DFT results

HSE06 run on wurtzite AlN (P63mc), Li on Al's site next to Zn on Al's site, charge -1, spin 1, about Cs symmetry, nucleus: N with 3 Al at 1.83 to 1.85 Å and 1 Li at 1.93 Å, 3.41 Å from the atom with the most spin, mean of 2 alike finished: ¹⁴N A-tensor eigenvalue of smallest magnitude = 0.61 MHz, ¹⁴N A-tensor eigenvalue of intermediate magnitude = 1.39 MHz, largest-magnitude principal value of the ¹⁴N hyperfine tensor = 4.30 MHz, core-polarization contribution to the ¹⁴N isotropic hyperfine coupling constant = -1.36 MHz
HSE06 run on GaN, complex of Ga-site Li and Ga-site Si, charge 0, spin 1/2, about Cs symmetry, nucleus: N with 4 Ga at 1.95 to 1.96 Å, 2.99 Å from the atom with the most spin, mean of 2 alike finished: ¹⁴N A-tensor eigenvalue of smallest magnitude = 1.66 MHz, ¹⁴N A-tensor eigenvalue of intermediate magnitude = 1.69 MHz, largest-magnitude principal value of the ¹⁴N hyperfine tensor = 9.14 MHz, core-polarization contribution to the ¹⁴N isotropic hyperfine coupling constant = -2.38 MHz
HSE06 run on h-BN (P63/mmc), Mg on B's site, at the measured lattice, charge +1, spin 1, about C3v symmetry, nucleus: N with 3 B at 1.44 to 1.45 Å, 2.42 Å from the atom with the most spin, mean of 6 alike finished: ¹⁴N A-tensor eigenvalue of smallest magnitude = 2.24 MHz, ¹⁴N A-tensor eigenvalue of intermediate magnitude = 2.37 MHz, largest-magnitude principal value of the ¹⁴N hyperfine tensor = 5.72 MHz, core-polarization contribution to the ¹⁴N isotropic hyperfine coupling constant = -1.05 MHz